triclinic SnGeBi$_2$Te$_5$ [No. 1], P1 order with 56% unlike pairs by HSE (remark: doubtful: it includes the strain energy of another functional's geometry) → total-energy difference E − E(ordered Cm) -1.068 meV/atom
triclinic HfTa$_2$Nb$_2$C$_5$ [No. 2], P-1 order by r²SCAN+SOC (remark: doubtful: it includes the strain energy of another functional's geometry) → total-energy difference E − E(ordered Cm) -1.451 meV/atom
triclinic Ge$_2$BiSbTe$_5$ [No. 1], P1 order with 56% unlike pairs by revPBE (remark: doubtful: it includes the strain energy of another functional's geometry) → total-energy difference E − E(ordered Cm) -4.925 meV/atom
PbSiGe2 [P1], P1 order with 58% unlike pairs by GGA-PBEsol (remark: doubtful: it includes the strain energy of another functional's geometry) → total-energy difference E − E(ordered Cm) 19.97 meV/atom